Calculated properties

Task: estimate the r2SCAN meta-GGA result for the (11-20) facet of In3Zr2Sc3 (space group P63/mcm, #193).
Answer: γ_surf 1.4 J m-2

Q: What does r2SCAN meta-GGA give for the (11-3) surface of Ca2ScSbO6 (space group P21/c)?
A: The γ_surf is 1.5 J m-2.

Q: What does r²SCAN+rVV10 give for the (2 0 1) facet of Sn4TiO10 (space group P-421m, #113)?
A: The γ_surf is 1.7 J m-2.

Task: estimate the r²SCAN+U result for the (0001) facet of Ni3Mg2O8 (space group R-3m, #166) (no spin).
Answer: γ_surf 1.2 J m-2

Q: What does r2SCAN meta-GGA give for the (10-10) facet of Ga2Fe6B (space group P-62m, #189)?
A: The γ_surf is 1.8 J m-2.

Q: What does r2SCAN meta-GGA give for the (1 0 0) facet of Ga2Sr3P4 (space group C2/c, #15)?
A: The γ_surf is 0.7 J m-2.

Q: What does r²SCAN+rVV10 give for the (101) surface of ErZnAsO (space group P4/nmm)?
A: The γ_surf is 1.2 J m-2.

Q: What does r2SCAN meta-GGA give for the (3 1 1) facet of strontium samarium oxide (space group Fd-3m, #227)?
A: The γ_surf is 1.1 J m-2.

Task: estimate the r2SCAN meta-GGA result for the (1 3 1) facet of Hf6C5 (space group C2/m, #12).
Answer: γ_surf 2.0 J m-2

Task: estimate the r2SCAN meta-GGA result for the (12-32) facet of Fe17Gd2C3 (space group R-3m, #166).
Answer: γ_surf 2.3 J m-2

Task: estimate the r2SCAN meta-GGA result for the (110) surface of Co2ZnSi (space group Fm-3m).
Answer: γ_surf 1.8 J m-2

Q: What does r2SCAN meta-GGA give for the (1 1 0) facet of IrZr4 (space group I4/m, #87)?
A: The γ_surf is 1.6 J m-2.